Calculated properties

hybrid DFT (HSE06) run on gallium mononitride, As_N-Beᵢ complex (remark: the host may rearrange around As_N–Be_i(0)) finished: pairing energy for Fermi energy at the conduction band edge (positive means attraction) = 0.43 eV, pairing energy for neutral defects (positive means attraction) = 0.43 eV
hybrid DFT (HSE06) run on BeZn₃O₄ (space group Pmn2₁), Al_Zn center, site 4b, x/a = 0.25, y/b = 0.33, z/c = 0.5 finished: transition level ε(+1/0) measured from the VBM = 3.43 eV, transition level ε(+1/0) measured down from the CBM = 0.06 eV
r2SCAN with HSE06 band edges run on anatase titanium(IV) oxide (space group I4₁/amd), W_Ti center (remark: further charges may be stable) finished: number of unpaired electrons in the +2 charge state = 0.00, number of unpaired electrons in the +1 charge state = 1
r2SCAN with HSE06 band edges run on Zn₄B₆O₁₃ (space group I-43m), Be_B center (remark: further charges may be stable) finished: number of unpaired electrons in the 0 charge state = 1, number of unpaired electrons in the -1 charge state = 0.00